First-principles data

monoclinic Cr5CsS8 (No. 12), (001) slab by r²SCAN → non-dissociative H2 adsorption energy with the r2SCAN functional -0.09 eV
tetragonal AlCd2AgTe4 (No. 121), (001) slab by r2SCAN+rVV10 → surface energy per unit area 0.4 J/m2
Sr2LaTa3O11 (Immm) by HSE → computed bandgap energy 4.6 eV
columbite Nb2CdO6, (010) slab by r²SCAN → surface energy per unit area 0.9 J/m2